DFT results

We ran DFT-r2SCAN on an O atom (bonded to 2 Ga and 1 Zn; 3.65 Å from the defect) at interstitial H (charge -1; as a hydroxyl; nearest metals Ga at 2.4 Å, Zn at 2.5 Å, Ga at 2.6 Å, Zn at 2.6 Å and Zn at 3.0 Å) in a-InGaZnO4 at a low density of 5.24 g/cm³ (remark: such values missed their lab check; a learned potential made the glass; metals trap two of the electrons, and in HSE06 such forms are almost never as stable as charge +1; includes a lasting rearrangement of the glass) and found that its oxygen-17 quadrupolar coupling C_Q is 5.67 MHz and its quadrupole asymmetry parameter η is 0.51.
We ran HSE06 on r2SCAN geometries on an O atom (bonded to 2 In, 1 Ga and 1 Zn; 3.06 Å from the defect) at an O vacancy holding one H (charge +1; as H on metal; the missing O was bonded to 3 In; nearest metals In at 2.1 Å, In at 2.3 Å, In at 2.6 Å, In at 2.9 Å and In at 3.3 Å) in a-InGaZnO (In:Ga:Zn = 5:1:6) (remark: such values missed their lab check; a learned potential made the glass) and found that its oxygen-17 quadrupolar coupling C_Q is -1.25 MHz.
We ran HSE06 on r2SCAN geometries on an O atom (bonded to 1 In, 2 Ga and 1 Zn; 3.68 Å from the defect) at an O vacancy holding one H (charge +1; as H on metal; the missing O was bonded to 2 In and 1 Zn; nearest metals In at 1.9 Å, Zn at 2.3 Å, In at 2.6 Å, Ga at 2.9 Å and Ga at 3.3 Å) in amorphous In-Ga-Zn oxide (In:Ga:Zn = 3:2:1) (remark: such values missed their lab check; a learned potential made the glass; includes a lasting rearrangement of the glass) and found that its oxygen-17 quadrupolar coupling C_Q is 3.44 MHz.
We ran HSE06 on r2SCAN geometries on an O atom (bonded to 1 Ga and 3 Zn at 1.97 to 2.04 Å) in a-InGaZnO (In:Ga:Zn = 3:1:2) (quenched, defect-free, sample ID 2) (remark: such values missed their lab check; a learned potential made the glass) and found that its oxygen-17 quadrupolar coupling C_Q is -2.21 MHz.
When an O atom (bonded to 3 In and 1 Zn at 2.04 to 2.40 Å) in a-InGaZnO (In:Ga:Zn = 2:1:1) (quenched, defect-free, sample ID 7) is calculated with LAK on r2SCAN geometries (remark: such values missed their lab check; a learned potential made the glass), the oxygen-17 quadrupolar coupling C_Q is 2.34 MHz.
When an O atom (bonded to 1 In and 2 Ga; 3.61 Å from the defect) at interstitial H (charge +1; as a hydroxyl; nearest metals Ga at 2.4 Å, Zn at 2.7 Å, In at 2.7 Å, Ga at 2.8 Å and In at 3.0 Å) in a-InGaZnO (In:Ga:Zn = 1:2:1) is calculated with LAK on r2SCAN geometries (remark: such values missed their lab check; a learned potential made the glass), the oxygen-17 quadrupolar coupling C_Q is 5.59 MHz.
When an O atom (bonded to 1 In and 2 Ga at 1.87 to 2.07 Å) in amorphous ternary oxide containing indium and gallium in a mole ratio of 1 to 1 (quenched, defect-free, sample ID 3) is calculated with r2SCAN with semicore states (remark: such values missed their lab check; a learned potential made the glass), the oxygen-17 quadrupolar coupling C_Q is 5.07 MHz.
When an O atom (bonded to 3 In and 1 Ga; 3.30 Å from the defect) at an O vacancy (charge +2; the missing O was bonded to 3 In; nearest metals In at 2.3 Å, In at 2.4 Å, In at 2.5 Å, In at 2.8 Å and Ga at 3.7 Å) in amorphous In-Ga oxide (In:Ga = 3:1) is calculated with DFT-r2SCAN (remark: such values missed their lab check; a learned potential made the glass), the oxygen-17 quadrupolar coupling C_Q is -2.01 MHz and the quadrupole asymmetry parameter η is 0.65.
We ran DFT-r2SCAN on an O atom (bonded to 3 Ga at 1.85 to 1.90 Å) (the lower in coupling of 2 such) in a-InGaZnO (In:Ga:Zn = 2:3:1) (quenched, defect-free, sample ID 1) (remark: such values missed their lab check; a learned potential made the glass) and found that its oxygen-17 quadrupolar coupling C_Q is 5.32 MHz and its quadrupole asymmetry parameter η is 0.32.
We ran LAK on r2SCAN geometries on an O atom (bonded to 2 Ga and 1 Zn; 2.14 Å from the defect) at an O vacancy (charge +2; the missing O was bonded to 3 Ga; nearest metals Ga at 2.3 Å, Ga at 2.3 Å, Ga at 2.6 Å, Ga at 2.8 Å and Ga at 3.5 Å) in amorphous Ga-Zn oxide (Ga:Zn = 5:1) (remark: such values missed their lab check; a learned potential made the glass) and found that its oxygen-17 quadrupolar coupling C_Q is 4.59 MHz.
We ran LAK on r2SCAN geometries on an O atom (bonded to 1 In, 1 Ga and 2 Zn at 1.85 to 2.28 Å) in a-InGaZnO (In:Ga:Zn = 1:4:1) (quenched, defect-free, sample ID 1) (remark: such values missed their lab check; a learned potential made the glass) and found that its oxygen-17 quadrupolar coupling C_Q is -3.00 MHz.
We ran HSE06 on r2SCAN geometries on an O atom (bonded to 4 In; 2.96 Å from the defect) at interstitial H (charge -1; as a hydroxyl; nearest metals In at 2.7 Å, In at 2.7 Å, In at 2.8 Å, In at 3.0 Å and In at 3.1 Å) in In2O3 in the amorphous state (remark: such values missed their lab check; a learned potential made the glass; it may ionize in a larger cell; metals trap two of the electrons, and in HSE06 such forms are almost never as stable as charge +1) and found that its oxygen-17 quadrupolar coupling C_Q is 1.73 MHz.
We ran LAK on r2SCAN geometries on an O atom (bonded to 4 Zn; 3.43 Å from the defect) (the higher in coupling of 2 such) at an O vacancy (charge +2; the missing O was bonded to 4 Zn; nearest metals Zn at 1.9 Å, Zn at 2.0 Å, Zn at 2.1 Å, Zn at 2.5 Å and Zn at 2.9 Å) in amorphous In-Zn oxide (In:Zn = 1:5) (remark: such values missed their lab check; a learned potential made the glass) and found that its oxygen-17 quadrupolar coupling C_Q is -1.36 MHz.
When an O atom (bonded to 3 Ga at 1.85 to 1.92 Å) (the higher in coupling of 2 such) in amorphous Ga2O3 (defect-free, quenched sample 2) is calculated with HSE06 on r2SCAN geometries (remark: such values missed their lab check; a learned potential made the glass), the oxygen-17 quadrupolar coupling C_Q is 7.17 MHz.
We ran r2SCAN with semicore states on an O atom (bonded to 4 In at 2.09 to 2.21 Å) in amorphous In-Zn oxide (In:Zn = 5:1) (defect-free, quenched sample 2) (remark: such values missed their lab check; a learned potential made the glass) and found that its oxygen-17 quadrupolar coupling C_Q is 2.29 MHz.
We ran DFT-r2SCAN on an O atom (bonded to 1 In and 2 Ga; 2.89 Å from the defect) at an O vacancy (charge +2; the missing O was bonded to 4 Ga; nearest metals Ga at 2.2 Å, Ga at 2.2 Å, Ga at 2.5 Å, Ga at 2.7 Å and Ga at 3.5 Å) in amorphous ternary oxide containing indium and gallium in a mole ratio of 1 to 5 (remark: such values missed their lab check; a learned potential made the glass) and found that its oxygen-17 quadrupolar coupling C_Q is 5.79 MHz and its quadrupole asymmetry parameter η is 0.44.